Compound  Symmetry  System  Method  Remark  Result
monoclinic hafnium(IV) oxide  P2₁/c  S–vacancy complex (S_{O}–V_{Hf})  HSE06  S_O–v_Hf can rearrange into a lower defect; v_Hf(-4) may not be converged  binding energy (positive if they attract) (S_O(0) + v_Hf(-4) → S_O–v_Hf(-4)) 1.95 eV
LaScC  Pmmn  -  r²SCAN+rVV10  -  layer thickness between outermost nuclei 5.45 Å; layer spacing in the crystal 8.43 Å; shortest contact between layers 4.21 Å
La₃Pd₄Si₄(114)  Immm  Si termination above Si and LaPd  r²SCAN  -  outer atoms move out from slab middle (Si) -0.28 Å
rhombohedral yttrium oxide fluoride  R3̄m  Y-vacancy-assisted migration of Y-site Hf, doubly negative  r²SCAN  -  migration barrier (within the (0 0 1) plane) 3.18 eV; top of the highest hop in which the guest moves 3.18 eV; upper bound on the migration barrier (in all three dimensions) 4.68 eV
MgCd₃Se₄(100)  P4̄3m  half a plane of Cd termination above 2 Se, from the bulk band edges  HSE06  -  ionization energy 6.2 eV
BaZn₃V₂O₈(OH)₂  R3̄m  self-trapped electron polaron  r²SCAN  By its imaginary polar vibration the perfect crystal would distort at 0 K, and these numbers are for the undistorted form  trapping energy 0.83 eV; level below conduction band 1.99 eV; distortion energy 1.13 eV; hopping barrier 0.40 eV
Zr₂N₂Se  P6₃/mmc  S atom occupying a N lattice site  r²SCAN with HSE06 band edges  -  transition level above valence band (+1/0) 1.14 eV; transition level below conduction band (+1/0) 0.01 eV
hexagonal lanthanum sesquioxide  -  Y–vacancy complex (Y_{La}–V_{La})  HSE06  the host may rearrange around Y_La–v_La(0); shallow levels aren't counted  highest stable charge 0 e